| compound | space group | case | theory | remark | result |
|---|---|---|---|---|---|
| TaSi2 | P6222, #180 | substrate-free layer, 1.75 nm thick, parallel to the (0001) plane, 8 atomic layers thick, [11-20] transport at 300 K, states projected onto atom-centered spheres | r2SCAN | - | ballistic conductance projected onto layer 1 from the top (Ta + Si), normalized to the total 24.5 %; ballistic conductance projected onto layer 2 from the top (Ta + Si), normalized to the total 12.4 %; ballistic conductance projected onto layer 3 from the top (Ta + Si), normalized to the total 8.2 %; ballistic conductance projected onto layer 4 from the top (Ta + Si), normalized to the total 5.7 %; ballistic conductance projected onto layer 5 from the top (Ta + Si), normalized to the total 7.9 %; ballistic conductance projected onto layer 6 from the top (Ta + Si), normalized to the total 7.5 % |
| Pt | Fm-3m, #225 | substrate-free layer, 0.68 nm thick, parallel to the (111) plane, 3-atomic-layer slab, ordered F adsorption on the top side at 7.5 × 10¹⁴ atoms/cm², conduction along [10-1] at 300 K, site-projected within atomic spheres | PBEsol | - | relative contribution of adsorbed fluorine to the ballistic conductance 1.4 %; fraction of the ballistic conductance carried by layer 1 from the top 31.1 %; fraction of the ballistic conductance carried by layer 2 from the top 36.5 %; fraction of the ballistic conductance carried by layer 3 from the top 30.9 % |
| Nb3Al | Pm-3n | free-standing 1.24 nm thick (100) film, 9 atomic layers, both faces Al/Nb-terminated, 300 K, current along the less conductive in-plane <100> axis, by projection on atomic spheres | r2SCAN | magnetic here, unlike the bulk, perhaps spuriously; functionals differ widely on its moments | ballistic conductance projected onto layer 1 from the top (Al + Nb), normalized to the total 12.5 %; layer-resolved ballistic conductance fraction (layer 2 from the top, Nb plane) 6.8 %; ballistic conductance projected onto layer 3 from the top (Al + Nb), normalized to the total 14.6 %; layer-resolved ballistic conductance fraction (layer 4 from the top, Nb plane) 8.0 %; ballistic conductance projected onto layer 5 from the top (Al + Nb), normalized to the total 16.3 % |
| TaC | Fm-3m | free-standing 0.76 nm diameter [100] nanowire, 18 atoms per repeat, as Ta9C9, 300 K, current along the wire, by projection on atomic spheres | r2SCAN | - | ballistic conductance fraction at undercoordinated sites 87.0 % |
| Re | P63/mmc, #194 | substrate-free layer, 1.9 nm thick, parallel to the (10-11) plane, 18 atomic planes, top and bottom Re-terminated, each 0.35 Å from the next plane inward as cut, 300 K, [1-210] transport direction, from projections on atom-centered spheres | r2SCAN | - | fraction of the ballistic conductance carried by layer 7 from the top 4.4 %; fraction of the ballistic conductance carried by layer 8 from the top 4.6 %; fraction of the ballistic conductance carried by layer 9 from the top 5.0 % |
| TaP | I41md, #109 | substrate-free layer, 0.57 nm thick, parallel to the (001) plane, asymmetric slab of 4 atomic layers, Ta-terminated top surface with an ordered N adlayer at 9 atoms/nm², T = 300 K, transport along the lower-conductance in-plane <100> direction, projected onto atomic spheres | r2SCAN | - | relative contribution of adsorbed nitrogen to the ballistic conductance 15.7 %; layer-resolved ballistic conductance fraction (layer 1 from the top, Ta plane) 23.7 %; layer-resolved ballistic conductance fraction (layer 2 from the top, P plane) 9.8 %; layer-resolved ballistic conductance fraction (layer 3 from the top, Ta plane) 32.5 %; layer-resolved ballistic conductance fraction (layer 4 from the top, P plane) 18.3 % |
| Ni2Si | Pnma, #62 | substrate-free layer, 1.23 nm thick, parallel to the (100) plane, 30-layer slab, Ni-terminated on both sides, outermost Ni–Ni interlayer spacing 0.63 Å before relaxation, transport along [010] at 300 K, projected onto atomic spheres | r2SCAN | - | layer-resolved ballistic conductance fraction (layer 7 from the top, Ni plane) 6.7 %; layer-resolved ballistic conductance fraction (layer 8 from the top, Ni plane) 3.0 %; layer-resolved ballistic conductance fraction (layer 9 from the top, Si plane) 0.7 %; layer-resolved ballistic conductance fraction (layer 10 from the top, Si plane) 0.6 %; layer-resolved ballistic conductance fraction (layer 11 from the top, Ni plane) 3.9 %; layer-resolved ballistic conductance fraction (layer 12 from the top, Ni plane) 3.8 % |
| TiSi | Pnma, #62 | substrate-free layer, 2.93 nm thick, parallel to the (100) plane, 36 atomic layers, Ti termination top and bottom, bulk-truncated d12(Ti–Si) = 0.86 Å, 300 K, I ∥ [010], site-projected within atomic spheres | r2SCAN | - | layer-resolved ballistic conductance fraction (layer 1 from the top, Ti plane) 9.0 %; layer-resolved ballistic conductance fraction (layer 2 from the top, Si plane) 0.5 %; layer-resolved ballistic conductance fraction (layer 3 from the top, Si plane) 0.4 %; layer-resolved ballistic conductance fraction (layer 4 from the top, Ti plane) 5.4 %; layer-resolved ballistic conductance fraction (layer 5 from the top, Ti plane) 4.9 %; layer-resolved ballistic conductance fraction (layer 6 from the top, Si plane) 0.3 % |
| NiAl | Pm-3m, #221 | freestanding NW (wire axis ∥ [100], D = 2.33 nm), periodic Al52Ni52 cell of 104 atoms, current parallel to the wire at 300 K, weighted by atomic-sphere projections | r2SCAN | - | ballistic conductance fraction at undercoordinated sites 44.0 % |
| AuAl2 | Fm-3m, #225 | substrate-free layer, 0.64 nm thick, parallel to the (110) plane, 3 atomic layers thick, [1-10] transport at 300 K, states projected onto atom-centered spheres | r2SCAN | - | ballistic conductance projected onto layer 1 from the top (Al + Au), normalized to the total 35.9 %; ballistic conductance projected onto layer 2 from the top (Al + Au), normalized to the total 28.2 % |
| ZrSi2 | Cmcm, #63 | substrate-free layer, 1.19 nm thick, parallel to the (110) plane, 20-layer slab, Si-terminated on both sides, outermost Si–Si interlayer spacing 0.37 Å before relaxation, transport along [001] at 300 K, projected onto atomic spheres | r2SCAN | - | layer-resolved ballistic conductance fraction (layer 7 from the top, Si plane) 1.6 %; layer-resolved ballistic conductance fraction (layer 8 from the top, Si plane) 1.1 %; layer-resolved ballistic conductance fraction (layer 9 from the top, Si plane) 2.5 %; layer-resolved ballistic conductance fraction (layer 10 from the top, Zr plane) 6.6 % |
| NiSi | Pnma, #62 | substrate-free layer, 1.28 nm thick, parallel to the (100) plane, 20 atomic planes, both surfaces ending in Si 0.87 Å above the adjacent Ni plane as cut, ordered H overlayer adsorbed on the upper surface at 5.4 atoms nm⁻², current in the [010] direction at 300 K, from atomic-sphere projections | r2SCAN | - | layer-resolved ballistic conductance fraction (layer 18 from the top, Ni plane) 9.7 %; layer-resolved ballistic conductance fraction (layer 19 from the top, Ni plane) 11.6 %; layer-resolved ballistic conductance fraction (layer 20 from the top, Si plane) 2.9 % |
| TaAs | I41md, #109 | substrate-free layer, 4.1 nm thick, parallel to the (001) plane, thickness 28 atomic layers, Ta-terminated upper face and a different lower face, T = 300 K, current flow along the less resistive in-plane <100> axis, decomposed by projection onto atom-centered spheres | r2SCAN | the relaxation wasn't fully converged; magnetic here, unlike the bulk, perhaps spuriously; its moments are unsure | layer-resolved ballistic conductance fraction (layer 25 from the top, Ta plane) 5.4 %; layer-resolved ballistic conductance fraction (layer 26 from the top, As plane) 1.5 %; layer-resolved ballistic conductance fraction (layer 27 from the top, Ta plane) 6.2 %; layer-resolved ballistic conductance fraction (layer 28 from the top, As plane) 7.7 % |
| TiSi2 | Cmcm, #63 | freestanding NW (wire axis ∥ [100], D = 0.78 nm), periodic Ti4Si8 cell of 12 atoms, current parallel to the wire at 300 K, weighted by atomic-sphere projections | r2SCAN | magnetic here, unlike the bulk, perhaps spuriously | ballistic conductance fraction at undercoordinated sites 97.0 % |
| CoSi | P213, #198 | substrate-free layer, 1.86 nm thick, parallel to the (110) plane, 36-atomic-layer slab, Si-terminated on both sides, each cut 0.58 Å above the next Co/Si layer, transport along [001] at 300 K, projected onto atomic spheres | r2SCAN | magnetic here, unlike the bulk, perhaps spuriously; functionals differ widely on its moments | layer-resolved ballistic conductance fraction (layer 19 from the top, Si plane) 0.1 %; ballistic conductance projected onto layer 20 from the top (Co + Si), normalized to the total 2.7 %; layer-resolved ballistic conductance fraction (layer 21 from the top, Co plane) 2.4 %; layer-resolved ballistic conductance fraction (layer 22 from the top, Co plane) 2.3 %; ballistic conductance projected onto layer 23 from the top (Co + Si), normalized to the total 2.8 %; layer-resolved ballistic conductance fraction (layer 24 from the top, Si plane) 0.2 % |
| WC | P-6m2, #187 | substrate-free layer, 0.71 nm thick, parallel to the (0001) plane, 5 atomic layers thick, W-terminated top and bottom, top side covered with 6.8 ordered H adatoms per nm², current in the [11-20] direction at 300 K, site-projected within atomic spheres | r2SCAN | - | relative contribution of adsorbed hydrogen to the ballistic conductance 0.7 %; layer-resolved ballistic conductance fraction (layer 1 from the top, W plane) 40.2 %; layer-resolved ballistic conductance fraction (layer 2 from the top, C plane) 2.7 %; layer-resolved ballistic conductance fraction (layer 3 from the top, W plane) 18.7 %; layer-resolved ballistic conductance fraction (layer 4 from the top, C plane) 3.5 %; layer-resolved ballistic conductance fraction (layer 5 from the top, W plane) 34.3 % |
| NbAs | I41md | free-standing 0.68 nm thick (112) film, 6 atomic layers, unlike faces with the top one Nb-terminated, with 3.2 Cl atoms/nm² adsorbed in an ordered layer on the top face, 300 K, current along [1-10], by projection on atomic spheres | r2SCAN | magnetic here, unlike the bulk, perhaps spuriously; functionals differ widely on its moments; very sensitive to the Fermi level | relative contribution of adsorbed chlorine to the ballistic conductance 1.3 %; layer-resolved ballistic conductance fraction (layer 1 from the top, Nb plane) 43.8 %; layer-resolved ballistic conductance fraction (layer 2 from the top, As plane) 5.4 %; layer-resolved ballistic conductance fraction (layer 3 from the top, Nb plane) 22.4 %; layer-resolved ballistic conductance fraction (layer 4 from the top, As plane) 2.0 %; layer-resolved ballistic conductance fraction (layer 5 from the top, Nb plane) 23.5 % |